compound  system  functional  remark  result
gas-phase dissociative electron attachment e⁻ + Ru(PhEt)(cod) → Ru(cod)⁻ + PhEt  PhEt: ethylbenzene, cod: 1,5-cyclooctadiene  B2GP-PLYP-D3(BJ)//ωB97X-D3(BJ)  not checked against measurements  thermochemical threshold energy at 0 K 2.86 eV
HfF4(100) with one added HfF4 unit  reaction Hf* + 4 F* + TMEDA(g) → HfF4(TMEDA)(g) (TMEDA = tetramethylethylenediamine) at the added Hf atom (originally bonded to 6 F), 1.52 nm² cell  rev-vdW-DF2//r2SCAN+rVV10  not checked against measurements  overall reaction energy per atom removed -0.46 eV